- zinc-blende InP [F-43m], S on P's site, charge +1, no free-carrier scattering, 1e20 defects/cm³: r2SCAN + T-matrix and Boltzmann transport (remark: this method missed its lab check on dopants that give free carriers) mean phonon-defect scattering rate from the mass change alone (0.5 THz) 4.5e-06 ns⁻¹, mean phonon-defect scattering rate from the mass change alone (1 THz) 9.3e-05 ns⁻¹, mean phonon-defect scattering rate from the mass change alone (1.5 THz) 0.00084 ns⁻¹, mean phonon-defect scattering rate from the mass change alone (2 THz) 0.0041 ns⁻¹, mean phonon-defect scattering rate from the mass change alone (3 THz) 0.0025 ns⁻¹
- corundum (Al₂O₃), sulfur incorporated on the oxygen sublattice (S(O)), charge q = 0, n_def = 1×10²⁰ cm⁻³: PBEsol (partly with r2SCAN force constants) + T-matrix and Boltzmann transport (remark: the same calculation in r2SCAN missed its lab check) mean phonon-defect scattering rate from the mass change alone (2 THz) 0.029 ns⁻¹, mean phonon-defect scattering rate from the mass change alone (3 THz) 0.16 ns⁻¹, mean phonon-defect scattering rate from the mass change alone (4 THz) 0.57 ns⁻¹, mean phonon-defect scattering rate from the mass change alone (6 THz) 5.0 ns⁻¹, mean phonon-defect scattering rate from the mass change alone (8 THz) 16 ns⁻¹, mean phonon-defect scattering rate from the mass change alone (12 THz) 27 ns⁻¹
- diamond (C), substitutional yttrium atom (Y(C)), 1×10²⁰ cm⁻³ of defects in the -1 charge state, neglecting phonon-carrier scattering: PBEsol (partly with r2SCAN force constants) + T-matrix and Boltzmann transport (remark: the same calculation in r2SCAN missed its lab check on dopants that give free carriers; from a small supercell, whose images affect the defect strongly) mean phonon-defect scattering rate from the mass change alone (4 THz) 2.9 ns⁻¹, mean phonon-defect scattering rate from the mass change alone (6 THz) 32 ns⁻¹, mean phonon-defect scattering rate from the mass change alone (8 THz) 480 ns⁻¹, mean phonon-defect scattering rate from the mass change alone (12 THz) 140 ns⁻¹, mean phonon-defect scattering rate from the mass change alone (16 THz) 65 ns⁻¹, mean phonon-defect scattering rate from the mass change alone (24 THz) 79 ns⁻¹
- BN [F-43m, #216], magnesium incorporated on the boron sublattice (Mg(B)), defect charge +1, spin moment 2 μ_B, concentration 1·10²⁰ cm⁻³, neglecting scattering by free electrons and holes: PBEsol (partly with r2SCAN force constants) + T-matrix and Boltzmann transport (remark: the same calculation in r2SCAN missed its lab check on dopants that give free carriers; leaves out scattering by the defect's spin or reorientation; rough, as its spin state depends on the k-points) mean phonon-defect scattering rate from the mass change alone (3 THz) 0.028 ns⁻¹, mean phonon-defect scattering rate from the mass change alone (4 THz) 0.096 ns⁻¹, mean phonon-defect scattering rate from the mass change alone (6 THz) 0.60 ns⁻¹, mean phonon-defect scattering rate from the mass change alone (8 THz) 2.6 ns⁻¹, mean phonon-defect scattering rate from the mass change alone (12 THz) 35 ns⁻¹, mean phonon-defect scattering rate from the mass change alone (16 THz) 63 ns⁻¹
- ZnInGaO₄ [R3m, #160], tungsten incorporated on the indium sublattice (W(In)), ordered structure, +3 charge state, defect concentration 1×10²⁰ cm⁻³, electron-phonon scattering neglected: HSE06 (partly with r2SCAN force constants) + T-matrix and Boltzmann transport (remark: the same calculation in r2SCAN missed its lab check on dopants that give free carriers; the change in the bonds probably reaches beyond the atoms calculated; the real, disordered material conducts heat much less well) mean phonon-defect scattering rate from the mass change alone (0.5 THz) 0.0054 ns⁻¹, mean phonon-defect scattering rate from the mass change alone (1 THz) 0.093 ns⁻¹, mean phonon-defect scattering rate from the mass change alone (1.5 THz) 0.64 ns⁻¹, mean phonon-defect scattering rate from the mass change alone (2 THz) 4.4 ns⁻¹, mean phonon-defect scattering rate from the mass change alone (3 THz) 15 ns⁻¹, mean phonon-defect scattering rate from the mass change alone (4 THz) 28 ns⁻¹
- GaAs, hydrogen incorporated on the arsenic sublattice (H(As)), q = -2, H relaxed into a vacancy–H_i-like complex, phonon–electron scattering omitted, n_def = 1 × 10^20 cm^-3: r2SCAN + T-matrix and Boltzmann transport (remark: this method missed its lab check on dopants that give free carriers; rough, as an atom is too loosely held to be harmonic) mean phonon-defect scattering rate from the mass change alone (0.5 THz) 0.012 ns⁻¹, mean phonon-defect scattering rate from the mass change alone (1 THz) 0.19 ns⁻¹, mean phonon-defect scattering rate from the mass change alone (1.5 THz) 1.1 ns⁻¹, mean phonon-defect scattering rate from the mass change alone (2 THz) 5.3 ns⁻¹, mean phonon-defect scattering rate from the mass change alone (3 THz) 28 ns⁻¹, mean phonon-defect scattering rate from the mass change alone (4 THz) 11 ns⁻¹
- zinc-blende AlP [F-43m, #216], germanium incorporated on the phosphorus sublattice (Ge(P)), 1×10²⁰ cm⁻³ of defects in the -1 charge state, neglecting phonon-carrier scattering: r2SCAN + T-matrix and Boltzmann transport (remark: this method missed its lab check on dopants that give free carriers) mean phonon-defect scattering rate from the mass change alone (1 THz) 0.086 ns⁻¹, mean phonon-defect scattering rate from the mass change alone (1.5 THz) 0.53 ns⁻¹, mean phonon-defect scattering rate from the mass change alone (2 THz) 2.3 ns⁻¹, mean phonon-defect scattering rate from the mass change alone (3 THz) 36 ns⁻¹, mean phonon-defect scattering rate from the mass change alone (4 THz) 57 ns⁻¹, mean phonon-defect scattering rate from the mass change alone (6 THz) 29 ns⁻¹
- 4H-SiC, aluminum incorporated on the silicon sublattice (Al(Si)), 4H, hex. Si site, net charge -1, 1E+20 defects/cc, excl. free-carrier scattering: HSE06 (partly with r2SCAN force constants) + T-matrix and Boltzmann transport (remark: the same calculation in r2SCAN missed its lab check on dopants that give free carriers) mean phonon-defect scattering rate from the mass change alone (2 THz) 0.00011 ns⁻¹, mean phonon-defect scattering rate from the mass change alone (3 THz) 0.00059 ns⁻¹, mean phonon-defect scattering rate from the mass change alone (4 THz) 0.0020 ns⁻¹, mean phonon-defect scattering rate from the mass change alone (6 THz) 0.013 ns⁻¹, mean phonon-defect scattering rate from the mass change alone (8 THz) 0.075 ns⁻¹, mean phonon-defect scattering rate from the mass change alone (12 THz) 0.39 ns⁻¹
- diamond cubic Si [Fd-3m], O on Si's site, charge -1, 1 unpaired electron, O relaxed off the site, like an interstitial beside a vacancy, no free-carrier scattering, 1e20 defects/cm³: PBEsol (partly with r2SCAN force constants) + T-matrix and Boltzmann transport (remark: the same calculation in r2SCAN missed its lab check on dopants that give free carriers; leaves out scattering by the defect's spin or reorientation; from a small supercell, whose images affect the defect strongly; rough, as an atom is too loosely held to be harmonic; sensitive to a small gap between the defect's levels) mean phonon-defect scattering rate from the mass change alone (1 THz) 0.0059 ns⁻¹, mean phonon-defect scattering rate from the mass change alone (1.5 THz) 0.031 ns⁻¹, mean phonon-defect scattering rate from the mass change alone (2 THz) 0.11 ns⁻¹, mean phonon-defect scattering rate from the mass change alone (3 THz) 1.1 ns⁻¹, mean phonon-defect scattering rate from the mass change alone (4 THz) 6.2 ns⁻¹, mean phonon-defect scattering rate from the mass change alone (6 THz) 16 ns⁻¹
- monoclinic ZrO₂, antimony incorporated on the zirconium sublattice (Sb(Zr)), 1×10²⁰ cm⁻³ of defects in the +1 charge state, neglecting phonon-carrier scattering: HSE06 (partly with r2SCAN force constants) + T-matrix and Boltzmann transport (remark: the same calculation in r2SCAN missed its lab check on dopants that give free carriers; the host's anharmonic force constants fit less well than usual) mean phonon-defect scattering rate from the mass change alone (1.5 THz) 0.060 ns⁻¹, mean phonon-defect scattering rate from the mass change alone (2 THz) 0.22 ns⁻¹, mean phonon-defect scattering rate from the mass change alone (3 THz) 2.0 ns⁻¹, mean phonon-defect scattering rate from the mass change alone (4 THz) 8.0 ns⁻¹, mean phonon-defect scattering rate from the mass change alone (6 THz) 8.9 ns⁻¹, mean phonon-defect scattering rate from the mass change alone (8 THz) 7.4 ns⁻¹
- MgO [Fm-3m], Br on O's site, charge +1, no free-carrier scattering, 1e20 defects/cm³: HSE06 (partly with r2SCAN force constants) + T-matrix and Boltzmann transport (remark: the same calculation in r2SCAN missed its lab check on dopants that give free carriers) mean phonon-defect scattering rate from the mass change alone (2 THz) 0.76 ns⁻¹, mean phonon-defect scattering rate from the mass change alone (3 THz) 5.5 ns⁻¹, mean phonon-defect scattering rate from the mass change alone (4 THz) 33 ns⁻¹, mean phonon-defect scattering rate from the mass change alone (6 THz) 170 ns⁻¹, mean phonon-defect scattering rate from the mass change alone (8 THz) 30 ns⁻¹, mean phonon-defect scattering rate from the mass change alone (12 THz) 19 ns⁻¹
- bixbyite In2O3 [Ia-3], B on In's site, C2-symmetric In site, neutral, B relaxed off the site, like an interstitial beside a vacancy, 1e20 defects/cm³: PBEsol (partly with r2SCAN force constants) + T-matrix and Boltzmann transport (remark: the same calculation in r2SCAN missed its lab check) mean phonon-defect scattering rate from the mass change alone (0.5 THz) 0.014 ns⁻¹, mean phonon-defect scattering rate from the mass change alone (1 THz) 0.20 ns⁻¹, mean phonon-defect scattering rate from the mass change alone (1.5 THz) 0.92 ns⁻¹, mean phonon-defect scattering rate from the mass change alone (2 THz) 2.7 ns⁻¹, mean phonon-defect scattering rate from the mass change alone (3 THz) 11 ns⁻¹, mean phonon-defect scattering rate from the mass change alone (4 THz) 34 ns⁻¹